DFT results

Calculations on NiRh2Be6 in P-3m1 with r²SCAN yield an enthalpy of formation of -0.4 eV/atom.